DFT results

amorphous In-Ga-Zn oxide (In:Ga:Zn = 3:1:2), Zn atom (bonded to 4 O at 1.94 to 1.99 Å), defect-free, quenched sample 1 | r²SCAN (remark: such values missed their lab check; a learned potential made the glass) | ⁶⁷Zn NMR quadrupolar coupling parameter C_Q 10.1 MHz | EFG tensor asymmetry 0.33
Au atom occupying the N lattice site of a freestanding h-BN single layer | HSE06 (remark: not checked against measurements) | formation energy when neutral (from fcc Au and N2 gas) 7.92 eV
N on O's site in amorphous In-Zn oxide (In:Zn = 1:2), at an O site originally bonded to Zn at 1.93 Å, Zn at 2.07 Å, Zn at 2.07 Å, Zn at 2.15 Å, Zn at 2.16 Å | DD-PBE0 (remark: a learned potential made the glass; not checked against measurements, and a related check on crystals missed; a single hole may be bound too weakly; one site in one model) | (+/0) CTL below the CBM 0.81 eV | (0/-) CTL below the CBM 1.17 eV | (+/0) CTL above the VBM 1.89 eV | (0/-) CTL above the VBM 1.52 eV
fcc/B20 interface with Cu(111) ∥ RhSi(001), from bottom to top, interface supercell of 15:4 surface cells, strain no more than 2.4%, close-packed rows 6° off those of the crystal before | PBEsol (remark: the same calculation in r2SCAN missed its lab check; an idealized interface) | work of adhesion between lower Cu and upper RhSi 2.47 J m⁻²